First-principles data

When the gas-phase dissociative electron attachment e⁻ + PH2(SiMe3) → PH2⁻ + SiMe3 is calculated with CCSD(T)//ωB97X-D3(BJ) (remark: not checked against measurements), the E_th (thermochemical, 0 K) is 2.00 eV. When nickel at the carbon position (Ni_C) in ditantalum carbide (P-3m1) (rich limits from the elemental reference phases or the onset of spontaneous vacancy formation, neglecting secondary compound phases) is calculated with optB86b-vdW on r²SCAN geometries (remark: not checked against measurements), the dissolution energy of Ni from bulk Ni (Ta-rich) is 3.22 eV and the dissolution energy of Ni from bulk Ni (C-rich) is 5.21 eV. When a surface Zr atom (bonded to 6 O, and to Xe of the adsorbate; 1.2 Å below the adsorbate-free surface's top heavy atom) beside reacted XeF2 (split into Xe (on Zr) and 2 × F (on Zr)) on bare (-111) surface of monoclinic ZrO2 (coverage 0.75 × 10¹⁴ cm⁻²) is calculated with r²SCAN on r²SCAN+rVV10 geometries (remark: other products may be lower), the Bader charge on Zr in the ground state is 2.60 e and the Bader charge on core-ionised Zr, counting the hole's positive charge is 2.63 e. When a polar o-phase (Pca21) Hf0.5Zr0.5O2 (111) film with 6 layers of metal ions and vacuum on both sides (polar c axis, layer-by-layer Hf/Zr ordering, OH⁻ and H⁺ adsorbed on the positive and negative faces respectively, each at 1 per 45 Å²) is calculated with r²SCAN+rVV10 (remark: not checked against measurements), the mean Bader charge of the cations in cation layer 1 from the face the polarization points toward is 2.65 e, the mean Bader charge of the cations in cation layer 2 from the face the polarization points toward is 2.67 e, the mean Bader charge of the cations in cation layer 3 from the face the polarization points toward is 2.67 e, the mean Bader charge of the cations in cation layer 4 from the face the polarization points toward is 2.67 e, the mean Bader charge of the cations in cation layer 5 from the face the polarization points toward is 2.68 e and the mean Bader charge of the cations in cation layer 6 from the face the polarization points toward is 2.65 e. When the reaction of Si(NHSiH3)F2-NHSiH3 (SiN cluster model) with liquid water to break the Si-N bond (associative pathway in pure water, 3 extra explicit H2O) is calculated with ωB97M-V/SMD//B3LYP-D4 (remark: this method missed its lab check), the product-complex free energy at 25 °C, referenced to the free reactants is -25.1 kJ mol⁻¹. When a single Al_ad on Si(111) with all top-layer Si atoms singly H-terminated is calculated with HSE06+D3(BJ)//r²SCAN+rVV10 (remark: the same calculation in r2SCAN+rVV10 missed its lab check on metal adatoms; the adatom is only metastable, as it can react with the surface; the program warned about an electronic state; D3's coefficients switch near this geometry), the E_ads (vs. isolated atom, negative = bound) is -1.005 eV. We ran transition-state theory on rev-vdW-DF2//r²SCAN+rVV10 on the reaction O-H* + O-TaCl4* → (O)2TaCl3* + HCl (later ligand exchange; following O-H* + TaCl5 → O-TaCl4* + HCl; the grafted Ta is bonded to one O and one OH of the surface) on amorphous SiO2 with 4.1 OH groups per square nanometer (1.45 nm² simulation cell) (remark: r2SCAN+rVV10 missed its lab check on barriers; a higher saddle may lie on the way; one patch of a glass that a learned potential made; the products lie above the transition state; the saddle may be that of another motion) and found that its log10(k/s⁻¹) at 100 °C is 7.7, its log10(k/s⁻¹) at 200 °C is 8.8, its log10(k/s⁻¹) at 300 °C is 9.5 and its log10(k/s⁻¹) at 400 °C is 10.0. We ran transition-state theory on r²SCAN-D4//ωB97M-V on the gas-phase reaction Mo(NtBu)2(Me-amd)2 + NH3 → Mo(NtBu)2(NH2)(Me-amd) + HMe-amd (Me-amd: N,N'-dimethylacetamidinato) (remark: not checked against measurements; the saddle lies below the separated products; the barrier from the reactants' complex may be much higher) and found that its log10 of the pseudo-first-order rate constant in s⁻¹ at 100 Pa of co-reactant and 200 °C is -0.8, its log10 of the pseudo-first-order rate constant in s⁻¹ at 100 Pa of co-reactant and 300 °C is -0.4 and its log10 of the pseudo-first-order rate constant in s⁻¹ at 100 Pa of co-reactant and 400 °C is -0.2. We ran r²SCAN on HSE06 geometries on the vacancy–magnesium complex (V_Zn–Mg_Zn) in zinc(II) oxide (charge -1, spin 1/2, about Cs symmetry, nucleus: Zn with 4 O at 1.96 to 1.99 Å, 4.81 Å from the atom with the most spin, mean of 2 alike) (remark: the isotropic part lacks core polarization) and found that its ⁶⁷Zn Fermi contact parameter a is -3.24 MHz and its b(⁶⁷Zn) (hyperfine convention A∥ = a + 2b) is 0.41 MHz. We ran DFT-r2SCAN on wurtzite GaN with Y on 33.3% of the cation sites ((0001) film at +2% biaxial strain, one quasi-random Ga32Y16N48 cell, single domain) (remark: the same calculation in r2SCAN+rVV10 missed its lab check) and found that its effective d33 of a film clamped by its substrate, along the film normal is 10.49 pm/V. We ran DFT-r2SCAN on an O atom (bonded to 2 In, 1 Ga and 1 Zn; 3.19 Å from the defect) at an O vacancy holding one H (charge -1; as H on metal; the missing O was bonded to 3 In and 1 Zn; nearest metals Zn at 1.5 Å, Zn at 1.7 Å, Zn at 1.8 Å, Zn at 2.4 Å and Zn at 3.2 Å) in amorphous-phase InGaZnO4 (remark: such values missed their lab check; a learned potential made the glass; metals trap two of the electrons, and in HSE06 such forms are almost never as stable as charge +1; includes a lasting rearrangement of the glass) and found that its ¹⁷O quadrupolar coupling constant C_Q is -2.94 MHz and its quadrupole asymmetry parameter η is 0.53. We ran harmonic transition-state theory on RPBE//rev-vdW-DF2 on Ti(CH3)2Cl2* + H* → Ti(CH3)Cl2* + CH4* on γ-TiAl(110) (Al termination) (remark: may include the slab's own magnetism) and found that its log10 of the backward rate constant in site⁻¹ s⁻¹ at 300 °C and unit coverages is -4.3. We ran PBEsol + SOC + Boltzmann transport on fcc Ir(100) with one adsorbed N atom per cell (118 Å² surface cell) (remark: the same calculation in r2SCAN missed its lab check) and found that its drift-momentum loss fraction 1 − p on electron scattering (specular = 0) is 0.472, its (ρ_film − ρ_0)·t/2 for a thick film with two identical surfaces is 3.63 μΩ cm nm, its cross section for diffuse scattering per defect is 24.0 Å² and its rise in ρd above the clean-surface value, normalised to one defect per nm² is 1.84 μΩ cm nm. When gaseous ZrH2F2 (name: difluorodihydridozirconium) is calculated with ωB97M-V without VV10//ωB97X-D3(BJ), the dipole moment is 0.29 D. When a surface O atom (bonded to 3 Hf, and to Hf of the adsorbate; 1.3 Å below the adsorbate-free surface's top heavy atom) beside the adsorbed product of the step O-H* + Hf(OiPr)4 → O-Hf(OiPr)3* + iPrOH on hydroxylated m-HfO2(-111) slab with 2.3 singly coordinated and 2.3 bridge-bonded OH groups per nm² of surface (coverage 0.76 × 10¹⁴ cm⁻²) is calculated with HSE06 ΔSCF on r²SCAN+rVV10 geometries (remark: its lab check passed, but had no case like this; the product may have lower forms), the O 1s BE (vs. E_vac of the adsorbate-free surface, one-point calibration to experiment) is 535.25 eV and the O 1s core-level shift with respect to the substrate line is 0.05 eV. We ran ωB97X-D3(BJ) on gaseous TiCl2(OEt) (name: dichloro(ethoxo)titanium) and found that its Ti(center)–Cl(ligand) distance is 2.226 Å, its R_Ti–O is 1.750 Å, its θ(Cl–Ti–Cl) is 123 deg, its minimum Cl-Ti-O angle is 117 deg and its maximum Cl–Ti–O valence angle is 120 deg. When a Hf atom (bonded to 9 N of the surface) of the adsorbed product of the step HfCl3* → HfCl2* + Cl* (earlier: HfCl4 dissociates at its bond to Cl) on bare β-Si3N4(0001) (coverage 0.67 per nm²) is calculated with r²SCAN on r²SCAN+rVV10 geometries (remark: the surface is metastable, as it has a lower form; the product may have lower forms; less sure, as electrons probably drifted into a level that the hole pulls down), the Bader charge on core-ionised Hf, counting the hole's positive charge is 2.26 e and the increase in the adsorbate's Bader electron population with the core hole (an overestimate of the charge transfer) is 0.97. When Zn/Si co-substituted wurtzite AlN with cation-site fractions of 25% Zn and 25% Si (zero stress, one Al24Zn12Si12N48 special quasirandom structure (SQS), single-domain) is calculated with DFT-PBEsol (remark: not checked against measurements), the second-order elastic constant C11 is 352 GPa, the second-order elastic constant C12 is 132 GPa, the second-order elastic constant C13 is 106 GPa, the second-order elastic constant C33 is 373 GPa and the second-order elastic constant C44 is 97 GPa. When layered hexagonal GaN alloyed with B (16.7% of the cation sublattice), flat layers imposed (epitaxially strained to the (0001) plane of the wurtzite phase at +2% biaxial strain, single Ga40B8N48 SQS) is calculated with DFT-r2SCAN (remark: not checked against measurements), the relative energy (wurtzite film = 0) is 370.4 meV per formula unit. We ran DFT-r2SCAN on cobalt in an interstitial position (Co_i) in alpha-aluminium oxide (R-3c) (total magnetic moment 1 μB for q = 0 and 0 μB for q = -1) (remark: one charge is never the lowest (negative U); this method missed its lab check) and found that its (−1/0) thermodynamic transition level above the valence band edge is 6.11 eV and its (−1/0) thermodynamic transition level below the conduction band edge is 1.04 eV. When a Si dangling bond (backed by three Si, a centre of the Pb family) near the interface of Si(110) with a nitrided SiO2 layer (in the silicon, 1.0 Å away from interface 2) is calculated with DFT-HSE06 (remark: one site in one model; this method failed its lab check), the defect level (0/-1) above E_V of a-SiO2 is 4.57 eV and the trap level (0/-1) below E_C of a-SiO2 is 2.91 eV. When an O atom (bonded to 3 In; to 3 In and 1 Zn without the defect; 2.29 Å from the defect) at an O vacancy holding two H (charge +2; as one H on metal and a hydroxyl; the missing O was bonded to 2 In and 1 Ga; nearest metals Ga at 1.8 Å, In at 2.2 Å, In at 2.4 Å, Ga at 3.4 Å and Zn at 3.5 Å) in amorphous In-Ga-Zn-O (In:Ga:Zn = 3:1:2) is calculated with DFT-r2SCAN (remark: such values missed their lab check; a learned potential made the glass), the ¹⁷O quadrupolar coupling constant C_Q is 5.31 MHz and the quadrupole asymmetry parameter η is 0.41. When an intermediate of the gas-phase ligand exchange Ga(CH3)3 + Al(C2H5)3 → Ga(C2H5)(CH3)2 + Al(C2H5)2(CH3) (singlet, with both the old and the new bonds) is calculated with ωB97X-D3(BJ), the r_Al–C (bond formed during the reaction) is 2.12 Å and the MBO of the Al–C bond that forms in the reaction is 0.66. When a surface Mo atom (bonded to 2 O and 10 Mo, and to O of the adsorbate; 1.1 Å below the adsorbate-free surface's top heavy atom) beside intact adsorbed tricarbonyl(2,3-dimethylbutadiene)ruthenium on Mo(110) slab with a p(2×1) array of O adatoms in threefold-coordinated hollows (½ monolayer) (coverage 0.89 × 10¹⁴ cm⁻²) is calculated with r²SCAN on r²SCAN+rVV10 geometries (remark: at best metastable, as a reacted form is lower), the Bader charge on Mo in the ground state is 0.79 e and the Bader charge on core-ionised Mo, counting the hole's positive charge is 0.33 e. When HfCp2Cl2 adsorbed on bare α-MoO3(010) (not dissociated, surface concentration 0.77E14 cm-2) is calculated with HSE06-D3//r²SCAN+rVV10 (remark: not checked against measurements; the gap nearly closes, so it's sensitive to the cell and method), the adsorption energy E_ads (negative = exothermic) is -0.66 eV. We ran optB88-vdW//PBE0-D3(BJ) on the gas-phase reaction MoCp(CO)2(NO) → MoCp(CO)(NO) + CO (remark: the same calculation in ωB97M-V missed its lab check; a ground state's spin is unsure) and found that its Δ_rH(298 K) is 228.1 kJ mol⁻¹. When the etch step (*Si)SiCl3 → *SiCl + SiCl2(g) (SiCl2 leaving; once the site has reacted with 2 Cl2) on Si0.5Ge0.5(100)-2×1 capped with one Cl per dimer atom (in-plane supercell area: 1.22 nm2) is calculated with transition-state theory on ωB97M-V//r²SCAN+rVV10 (remark: r2SCAN+rVV10 missed its lab check on barriers; includes the strain of a crowded layer; one random arrangement of the alloy; the products lie above the transition state), the log10(k/s⁻¹) for barrier crossing at 25 °C is -1.8, the log10(k/s⁻¹) for barrier crossing at 250 °C is 4.7 and the log10(k/s⁻¹) for barrier crossing at 600 °C is 8.1. When the reaction HfCl4 → HfCl3* + Cl* at a full inhibitor layer of butanal (bound by butanal → C4H7O* + ½ H2; 5.6 per nm²) on TiN (100), bare (1.78 nm² periodic slab model) is calculated with r²SCAN+rVV10 (remark: an unconfirmed saddle; other bonds change too), the Bader partial charge on the reacting Hf atom in the transition-state structure is 2.53 e and the Bader partial charge on the reacting Cl atom in the transition-state structure is -0.67 e. We ran B2GP-PLYP-D3(BJ)//ωB97X-D3(BJ) on the gas-phase bond fission of SbH2 yielding SbH + H (remark: not checked against measurements) and found that its bond strength (BDE, 0 K) is 2.53 eV. We ran r²SCAN+rVV10 on rev-vdW-DF2 geometries on an ordered monolayer of the phosphonic acid C10H6F17O3P (R-PO(OH)2 → RPO3H* + H*, R = 1H,1H,2H,2H-perfluorodecyl, H* on a surface anion) on unmodified Cu2O (111) surface (Γ = 3.23 molecules nm⁻², 1/cell) (remark: this kind of calculation missed its lab check; such changes were mostly too negative; a non-stoichiometric surface may be more stable; includes a rearrangement of the surface) and found that its work function change upon coating (vacuum level shift, no band bending) is 0.27 eV. When CNC(CH3)NC* dissociation into CH3CNC* and CN* on Ru(0001) is calculated with harmonic transition-state theory on optB88-vdW//rev-vdW-DF2 (remark: the same calculation in rev-vdW-DF2 missed its lab check on barriers), the decadic logarithm of the forward rate coefficient in s⁻¹ at 200 °C is -2.9, the decadic logarithm of the forward rate coefficient in s⁻¹ at 300 °C is -0.3, the decadic logarithm of the forward rate coefficient in s⁻¹ at 400 °C is 1.6 and the log10 of the backward rate constant in site⁻¹ s⁻¹ at 300 °C and unit coverages is 3.8. We ran r²SCAN+rVV10 on the reaction 1/2 Cl2(g) → Cl(surface) on bare RuAl(110) following chlorine adsorption, 16.0 × 10¹⁴ cm⁻² Cl added (in-plane supercell area: 1.00 nm2) (remark: this method missed its lab check; a rebuilt layer, which a real surface needn't reach; r2SCAN+rVV10's magnetism here may be an artefact) and found that its avg. reaction energy, zero to current coverage is -1.93 eV and its incremental reaction energy, averaged from 12.0 per nm² up to this coverage is -1.28 eV.